Calculated properties

Q: What does r2SCAN give for Hf2GaO (#194)?
A: The density of states within about 0.2 eV of the Fermi level is 0.546 states/eV per atom.